Simulation summary

Within HSE, monoclinic Ca2ZnCd3Ga2Al2 (C2) ([001]–[010] shear strain: +0.75%) is found to have a calculated E_gap of 0.00 eV.
Within HSE, tetragonal Y8Si5C (I-4) (under biaxial strain of +2.4% in the (001) plane) is found to have a calculated E_gap of 0.00 eV.
rhombohedral Sb (R-3m) (under biaxial strain of -1% in the (11-20) plane) was studied in PBEsol+SOC (remark: doubtful: the k-mesh, or the interpolation on it, may be too coarse), where its electronic density of states near the Fermi level (within about 0.2 eV) equals 0.078 states/eV per atom.
Within GGA-PBEsol, ZrRuIrAl (F-43m) is found to have a Hill-averaged shear modulus G_H of 110.7 GPa, a modulus of elasticity (Hill average) of 285.2 GPa, an elastic tensor component C11 of 375.9 GPa, an elastic tensor component C12 of 148.0 GPa, an elastic tensor component C44 of 108.7 GPa and a ν_H of 0.288.
Within HISS, monoclinic Ga3AlSb3As (Cm) is found to have a v_L (polycrystal) of 4.768 km/s, a transverse sound velocity v_t of the polycrystalline aggregate of 2.807 km/s and a Debye temperature Θ_D from the average sound velocity of 309.2 K.
Within HSE, Cd3HgS2Se2 (R3m) (+1.12% shear strain between [0001] and [11-20]) is found to have a calculated E_gap of 0.98 eV.
rhombohedral BeZn3S4 (R3m) (+2.4% uniaxial strain parallel to [1-100]) was studied in r²SCAN, where its static relative permittivity equals 8.5.
trigonal Sc2AuGa3 (P3m1) was studied in PET-OMat-S (machine-learned potential), where its Hill-averaged shear modulus G_H equals 50.46 GPa, its modulus of elasticity (Hill average) equals 126.9 GPa, its elastic tensor component C11 equals 164.6 GPa, its elastic tensor component C12 equals 78.25 GPa, its elastic tensor component C13 equals 47.34 GPa and its elastic tensor component C33 equals 125.1 GPa.
Within r²SCAN, VMo3N4 (P-6m2) is found to have a ΔE_f of -0.71 eV per atom.
YTi5Al4 (P4/mmm) was studied in r2SCAN+D3(BJ)-ATM, where its electronic density of states near the Fermi level (within about 0.2 eV) equals 0.910 states/eV per atom.
Within PET-OMat-S (machine-learned potential), rhombohedral Sc2In2Y3N7 (R3m) is found to have a bulk modulus K of 164 GPa.
orthorhombic Rb4Li2BiSb (Amm2) was studied in PET-OMat-S (machine-learned potential) (remark: without LO-TO splitting), where its highest-frequency Γ mode without LO–TO splitting equals 409 cm-1.
monoclinic La2GaSbTe6 (Cm) was studied in r2SCAN+D3(BJ), where its ΔE_f equals -0.91 eV per atom.
Within HSE12+SOC, trigonal MgZn5S4Se2 (P3m1) is found to have a calculated E_gap of 3.00 eV.
orthorhombic MgCdZnTe3 (Imm2) was studied in PBEsol+D3(BJ), where its calculated E_gap equals 1.56 eV.
Within LDA (VWN), cubic TaNbV4 (F-43m) (in the ZrNbV4 lattice) is found to have an electronic density of states near the Fermi level (within about 0.2 eV) of 1.675 states/eV per atom.
Within vdW-DF3-opt1, hexagonal RhB (P6_3/mmc) is found to have an electronic density of states near the Fermi level (within about 0.2 eV) of 0.133 states/eV per atom.
Hf6NiSb2 (P-62m) was studied in optB86b-vdW (remark: doubtful: it includes the strain energy of another functional's geometry), where its ΔE_f equals -0.50 eV per atom.
cubic LiCaZrAu (F-43m) was studied in GGA-PBEsol, where its V/N equals 20.7 Å³/atom.
Within r²SCAN, tetragonal Ca2La2Rh (P4/mmm) (remark: doubtful) is found to have a product of resistivity and electron mean free path along the c direction of 24.79 10⁻¹⁶ Ω m².
Within HSE, MgCd3Se4 (P-43m) is found to have a V/N of 28.3 Å³/atom.
monoclinic In2TaNbO8 (P2) (under biaxial strain of +1.5% in the (010) plane) was studied in r2SCAN+D3(BJ), where its static relative permittivity equals 19.1.
Cu2IrHg (P4/mmm) was studied in GGA-PBEsol, where its elastic tensor component C13 equals 167.8 GPa, its elastic tensor component C33 equals 206.1 GPa, its elastic tensor component C44 equals 98.19 GPa, its ν_H equals 0.349, its v_L (polycrystal) equals 4.226 km/s and its transverse sound velocity v_t of the polycrystalline aggregate equals 2.035 km/s.
Within OFR2, rhombohedral Cd2Zn3S3Te2 (R3m) (remark: doubtful: it includes the strain energy of another functional's geometry) is found to have a ΔE_f of -0.61 eV per atom.